First-principles data

[r2SCAN+SOC] orthorhombic La2Pt5Zn5 (Pmmm), neutral vacancy on the La sublattice (next to 10 Pt and 8 Zn), 24-atom host supercell, chemical potentials taken from the elemental phases: defect formation energy = 4.83 eV